- intermetallic YScInAl (F-43m, no. 216): MACE-MPA-0 (machine-learned potential) softest optical mode frequency at q = 0 (negative if unstable) 130.6 cm^-1
- In2PAs (P-6m2): PET-MAD-S 1.6 (machine-learned potential) softest optical mode frequency at q = 0 (negative if unstable) 67.70 cm^-1
- intermetallic TiMo6 (Fmmm, no. 69): MACE-MPA-0 (machine-learned potential) softest optical mode frequency at q = 0 (negative if unstable) 59.56 cm^-1
- intermetallic Ca3PtAl3Sn2 (P-62m, no. 189): PBEsol softest optical mode frequency at q = 0 (negative if unstable) 79.65 cm^-1
- intermetallic Co2Ag2Cu (R3m, no. 160): SevenNet-l3i5 (machine-learned potential) softest optical mode frequency at q = 0 (negative if unstable) 47.00 cm^-1
- Hf2NiGe2 (hafnium nickel germanide) (C2/m, no. 12): MACE-MPA-0 (machine-learned potential) softest optical mode frequency at q = 0 (negative if unstable) 68.99 cm^-1
- BiSO3F (P2_1/m, no. 11): SevenNet-0 (machine-learned potential) softest optical mode frequency at q = 0 (negative if unstable) 40.84 cm^-1
- intermetallic Ir5Pt (Cmmm, no. 65): MACE-MPA-0 (machine-learned potential) softest optical mode frequency at q = 0 (negative if unstable) 111.4 cm^-1
- BaAg3Sb2 (C2/m): PBEsol softest optical mode frequency at q = 0 (negative if unstable) 23.42 cm^-1
- Ba2PN3 (P-1, no. 2): MACE-MPA-0+D3(BJ) (machine-learned potential) softest optical mode frequency at q = 0 (negative if unstable) 62.53 cm^-1
- Sr2IrN2 (strontium iridium nitride) (I4/mmm, no. 139): PBEsol softest optical mode frequency at q = 0 (negative if unstable) 108.8 cm^-1
- ordered ScSbSe1.5Te1.5 (Cm, no. 8): PET-OMAD-S+D3(BJ) (machine-learned potential) softest optical mode frequency at q = 0 (negative if unstable) 51.26 cm^-1
- Ag2MnCr2S6 (silver manganese chromium sulfide) (C2/m, no. 12): PBEsol softest optical mode frequency at q = 0 (negative if unstable) 20.09 cm^-1
- Ba4Bi2S (C2/m): PET-OMat-S+D3(BJ) (machine-learned potential) softest optical mode frequency at q = 0 (negative if unstable) 40.51 cm^-1
- Ni2SnAs (nickel tin arsenide) (Pmmn, no. 59): MACE-MPA-0 (machine-learned potential) softest optical mode frequency at q = 0 (negative if unstable) 74.47 cm^-1
- Co2Hf3Ge4 (cobalt hafnium germanide) (C2/m, no. 12): PBEsol softest optical mode frequency at q = 0 (negative if unstable) 54.91 cm^-1
- VMo2CrN4 (vanadium molybdenum chromium nitride) (P3m1, no. 156): MACE-MPA-0 (machine-learned potential) softest optical mode frequency at q = 0 (negative if unstable) 110.5 cm^-1
- WHg2TlF6 (tungsten mercury thallium fluoride) (Immm, no. 71): PET-MAD-S 1.6 (machine-learned potential) softest optical mode frequency at q = 0 (negative if unstable) 22.38 cm^-1
- Hf4NbC5 (hafnium niobium carbide) (I4/m, no. 87): PET-OMat-S (machine-learned potential) softest optical mode frequency at q = 0 (negative if unstable) 152.9 cm^-1
- intermetallic CaLa2Ag6 (P6/mmm, no. 191): PBEsol softest optical mode frequency at q = 0 (negative if unstable) 63.58 cm^-1
- MgPt8 (I4/mmm): PET-OMAD-S (machine-learned potential) softest optical mode frequency at q = 0 (negative if unstable) 98.09 cm^-1
- intermetallic Co2Ni2Cu (P-3m1, no. 164): EAM (force field) softest optical mode frequency at q = 0 (negative if unstable) 78.05 cm^-1
- intermetallic Ti2Co3Al (Cmmm, no. 65): PBEsol softest optical mode frequency at q = 0 (negative if unstable) 140.8 cm^-1
- RbKNaSb (rubidium potassium sodium antimonide) (F-43m, no. 216): WC softest optical mode frequency at q = 0 (negative if unstable) 61.48 cm^-1
- intermetallic BaPdZnAl (R3m, no. 160): PET-OMAD-S (machine-learned potential) softest optical mode frequency at q = 0 (negative if unstable) 66.22 cm^-1
- Sc3NiCu2 (Cmmm): PBEsol softest optical mode frequency at q = 0 (negative if unstable) 47.86 cm^-1
- La3Au2As4 (lanthanum gold arsenide) (C2/m, no. 12): PBEsol softest optical mode frequency at q = 0 (negative if unstable) 38.92 cm^-1
- Y2FeCo3 (P63/mmc): SevenNet-l3i5 (machine-learned potential) softest optical mode frequency at q = 0 (negative if unstable) 45.54 cm^-1
- B5N4P (I-4, no. 82): PET-OMAD-S (machine-learned potential) softest optical mode frequency at q = 0 (negative if unstable) 478.9 cm^-1
- intermetallic YPd2ZnGa2 (P-3m1, no. 164): PBEsol softest optical mode frequency at q = 0 (negative if unstable) 80.97 cm^-1
- La2SeF2Cl2 (R-3m, no. 166): vdW-DF2 softest optical mode frequency at q = 0 (negative if unstable) 51.99 cm^-1
- K4InBr5 (potassium indium bromide) (I4/m, no. 87): PBEsol softest optical mode frequency at q = 0 (negative if unstable) 15.12 cm^-1